First-principles data

an extra O atom in amorphous W50Si20N30, in one cell, at the most stable site, with nearby atoms Si 1.65, W 2.00, W 2.15 Å away, without zero-point energy
functional: PBEsol on rescaled r2SCAN geometries
remark: not checked against measurements; a learned potential made the glass
ΔE_sol per atom from triplet O2(g) at the lowest-energy site: -2.93 eV

OH-covered amorphous SiO2 (4.1 nm⁻²), etch step (*O)2Si(OH)2 + HF(g) + NH3(g) → (*O)2SiF(OH) + H2O(g) + NH3(g) (HF replacing OH, with NH3 as the proton's relay), at a site where one Si atom starts bonded to O at 1.60, O at 1.63, O at 1.64, O at 1.64 Å, 1.45 nm² cell
functional: RPBE//r2SCAN+rVV10
remark: not checked against measurements; one patch of a glass that a learned potential made; one site of one small amorphous model; the surface is metastable, as it has a lower form
reaction energy from the separated reactants to the separated products: -0.27 eV
energy of reaction at the most favorable site found, from isolated reactants to desorbed products: -0.41 eV
ΔE from separated reactants to adsorbed products, prior to desorption: -0.18 eV
desorption energy of the two gaseous products together: -0.09 eV

the aqueous cleavage of the Ge-H bond of GeH2(SiH3)-H (a cluster model of SiGe) by acid hydrolysis with H3O⁺, 3 further explicit waters, etchant at 1 mol/L, direct path with no adduct
functional: PBE0-D3(BJ)/SMD//B3LYP-D4
remark: this method missed its lab check; ωB97M-V's barriers for Ge and SiGe are far above those from measured etch rates
largest free energy barrier at 25 °C measured from the reactants or any preceding minimum: 143.4 kJ/mol
common logarithm of the transition-state theory (TST) rate per bond per second in 1 molar etchant at 25 °C: -12.3

4H-SiC (space group P63mc), N on C's site next to S on C's site, 4H polytype, charge 0, spin 1/2, on the hexagonal site of C and the quasi-cubic site of C, about Cs symmetry, nucleus: S with 4 Si at 2.15 to 2.46 Å, part of the defect, 2.33 Å from the atom with the most spin
functional: DD-PBE0 on HSE06 geometries
remark: probably depends on the cell's size; the isotropic part lacks core polarization
A_iso(³³S): 33.7 MHz
dipolar part T of the ³³S hyperfine tensor (A∥ = A_iso + 2T): 1.63 MHz

aqueous-phase scission of the Si-N linkage of the cluster Si(NHSiH3)3-NH2 (model for Si3N4) by HO2⁻, keeping the anion's O-O bond unbroken, 3 further explicit waters, etchant at 1 mol/L, associative path
functional: PBE0-D3(BJ)/SMD//B3LYP-D4
remark: this method missed its lab check; in ωB97M-V/SMD it lies below a neighboring minimum, so is no barrier from that side
relative Gibbs energy of TS3 (Si-N scission, 25 °C, separated reactants = 0): 17.7 kJ/mol

cubic O3Y2 (space group Ia-3, #206), Sb_Y defect, in its lowest form at each charge
functional: HSE06
remark: not checked against measurements
(0/+2) transition level above the valence band: 3.18 eV
dε(+2/0)/dP, referenced to the VBM: 35 meV/GPa
shift per unit pressure of the (+2/0) trap depth measured from the conduction band edge, E_C − E_T: -6 meV/GPa

cation-codoped polar orthorhombic Hf0.5Zr0.5O2 containing Sc (9.38% of cation sites) and P (9.38% of cation sites), stress-free, one quasi-random Hf13Zr13Sc3P3O64 cell
functional: PBEsol
remark: not checked against measurements
Hill bulk modulus, B_H: 175 GPa
VRH shear modulus: 71 GPa

Rh(CH2CHCHCH2)Cp adsorbed on Rh(100)
functional: rev-vdW-DF2
remark: an adsorbate's ring lies on the surface, and has nearly left its metal
shortest Rh_ads–Rh_surf distance: 2.50 angstrom
nearest-neighbour C_ads–Rh_surf distance: 2.10 angstrom
nearest-neighbour H_ads–Rh_surf distance: 1.96 angstrom
longest Rh-C bond length in the adsorbate: 2.18 angstrom
longest C-C bond length in the adsorbate: 1.48 angstrom
longest C-H bond length in the adsorbate: 1.15 angstrom

clean (110) surface of molybdenum, band of the antisymmetric deformation of CH3 bonded to C (one mode per cell) at the reacting site before the step Et* + H* → C2H6 (earlier: C2H6 dissociates at a bond to H), 1.1 nm² cell
functional: rev-vdW-DF2
remark: not checked against measurements
infrared band strength per cell for out-of-plane polarisation: 0.0 km/mol

proton-transfer transition state of the gas-phase ligand exchange Ga(CH3)3 + CH3C(O)OH → Ga(CH3C(O)O)(CH3)2 + CH4, singlet path
functional: ωB97X-D3(BJ)
interatomic distance R(H-C) of the incipient bond: 1.43 angstrom
MBO of the forming H–C bond: 0.46

Si–H bond cleavage in the silicon cluster model Si(SiH3)3-H by HF2⁻ in aqueous solution, 4 further explicit waters, etchant at 1 mol/L, associative path
functional: LC-ωPBE-D3(BJ)/SMD//B3LYP-D4
remark: this method missed its lab check
ΔG(separated reactants → reactant complex) at 25 °C: 32.6 kJ/mol
free energy of activation from the separated reactants to the first transition state at 25 °C (Si–F bond formation with 2 hydrogen transfers): 75.0 kJ/mol
Gibbs free energy of the intermediate (adduct) relative to the separated reactants at 25 °C: 72.3 kJ/mol
relative Gibbs energy of TS2 (Si-H cleavage and H transfer, 25 °C, separated reactants = 0): 88.4 kJ/mol
ΔG(separated reactants → product complex) at 25 °C: -19.2 kJ/mol

amorphous 2:3:1 indium-gallium-zinc oxide, O atom (bonded to 1 In and 2 Ga; 3.69 Å from the defect) at interstitial H (charge -1; as a hydroxyl; nearest metals Ga at 2.1 Å, Ga at 2.3 Å, In at 2.4 Å, Zn at 2.7 Å and Zn at 3.2 Å)
functional: HSE06 on r2SCAN geometries
remark: such values missed their lab check; a learned potential made the glass; the structure isn't a minimum in HSE06; metals trap two of the electrons, and in HSE06 such forms are almost never as stable as charge +1
NQCC C_Q for ¹⁷O: 5.63 MHz

CoF2 in its bulk form (space group P42/mnm), etch reaction CoF2(s) + 2 CH4(g) → Co(CH3)2(g) + 2 HF(g)
functional: rev-vdW-DF2//r2SCAN+rVV10
remark: only r2SCAN+rVV10 has a lab check's verdict
overall reaction energy per atom removed: 5.26 eV

a parallel bilayer of GaSe-type InS on ZrSe2 midway between AbC AbbA and AbC BccB stacking, sites lettered from the bottom, anions in capitals, strained to a common lattice
functional: rev-vdW-DF2
remark: not checked against measurements
electrostatic potential difference (vacuum above minus vacuum below): -13.9 mV

Dy2O3 (space group Ia-3, #206), B_i defect
functional: r2SCAN
remark: this charge state isn't settled
r_min(B–O), charge state q = -2: 1.44 angstrom

wurtzite Al0.75Sc0.25N:Si with 6.25% cation-site substitution and 2.08% of cation sites vacant for charge compensation, (0001) film at +1% biaxial strain, one quasi-random Al32Sc12Si3N48 cell, uniform polarization reversal through the layered hexagonal structure
functional: LDA
remark: not checked against measurements
transition-state energy for polarization switching, relative to the initial polar state: 182.2 meV per formula unit
energy difference between the reversed and initial states at fixed dopant positions: -0.8 meV per formula unit
ferroelectric polarization P_s along c, half of the total reversal 2P_s: 110.0 μC/cm2